Simulation summary

[r2SCAN+rVV10] C₅H₉N₃ in P2₁2₁2₁, #19: hole mass (along a) = 3.3 m_e, hole mass (along c) = 6.4 m_e, hole mass (along b) = 7.0 m_e